DFT results

At the SevenNet-0 (machine-learned potential) level, a (11-20)-oriented surface of rhombohedral Ca2NF (R-3m, No. 166) (5.3 Å thick film) shows a surface energy of 1.08 J/m2.

At the Stillinger-Weber (force field) level, a (010)-oriented surface of monoclinic Hg6SeTe5 (Cm, No. 8) (20.5 Å thick film) shows a surface energy of 0.43 J/m2.

At the MACE-MPA-0 (machine-learned potential) level, a (10-10)-oriented surface of trigonal MnFeTe2 (P-3m1, No. 164) (7.0 Å thick film) shows a surface energy of 0.30 J/m2.

At the DFT-PBE level, the (11-20) surface of Ga2Al3As3Sb2 (R3m) (4.2 Å film) (remark: doubtful: it includes the strain energy of another functional's geometry) shows a surface energy of 0.41 J/m2.

According to PET-OMat-S (machine-learned potential), a (010)-oriented surface of marcasite FeTe2 (15.4 Å thick film) has a surface energy of 0.67 J/m2.

According to DFT-PBE, the (111) surface of Mg3Cd (Pm-3m) (7.5 Å film) (remark: doubtful: it includes the strain energy of another functional's geometry) has a surface energy of 0.48 J/m2.

According to PET-OMAD-S (machine-learned potential), a (11-20)-oriented surface of hexagonal HfWN2 (P-6m2, No. 187) (8.8 Å thick film) has a surface energy of 2.40 J/m2.

At the CHGNet 0.3.0 (machine-learned potential) level, the (111) surface of Rb2OsBr6 (Fm-3m) (6.0 Å film) shows a surface energy of 0.03 J/m2.